Calculated properties

4H-SiC, Ta_i, 4H polytype, charge +2, spin 1/2, about Cs symmetry, nucleus: Si with 3 C at 1.76 to 1.92 Å and 1 Ta at 2.26 Å, 2.26 Å from the atom with the most spin by HSE06 (remark: the isotropic part lacks core polarization) => isotropic ²⁹Si hyperfine coupling a 10.4 MHz, axial ²⁹Si hyperfine coupling b (A∥ = a + 2b) 2.70 MHz
c-Si, Ni_i-Se_Si, charge +1, spin 1/2, about Cs symmetry, nucleus: Si with 3 Si at 2.33 to 2.34 Å and 1 Se at 2.49 Å, with the most spin by HSE06 (remark: probably depends on the cell's size; the isotropic part lacks core polarization) => isotropic ²⁹Si hyperfine coupling a -29.5 MHz, axial ²⁹Si hyperfine coupling b (A∥ = a + 2b) -15.1 MHz